Computed values

Compound; Symmetry; System; Functional; Remark; Formation enthalpy [eV/atom]; measured
SnGaNi6; P-6m2, hexagonal; -; PBE; -; -0.22; -
SnHfSr2O6; I4/m, tetragonal; -; LDA; -; -3.35; -
Zn2SSe; R-3m, rhombohedral; -; PET-MAD-S 1.6 (machine-learned potential); -; -0.62; -
lanthanum lutetium oxide; P3m1, trigonal; -; PBE+D3(BJ); -; -3.56; -
Rb3HI2; P4/mmm; -; LDA; -; -1.17; -
fluorite-type Al2Cu; Fm-3m; -; SevenNet-0 (machine-learned potential); -; -0.20; Al2Cu (I4/mcm): formation enthalpy = -9.75 kcal/mol (298 K)
Ga2AlInO6; R3, rhombohedral; -; r²SCAN; doubtful: it includes the strain energy of another functional's geometry; -2.32; -
tin carbide; P63mc, hexagonal; started as P63mc (form 1); r²SCAN; -; 0.69; -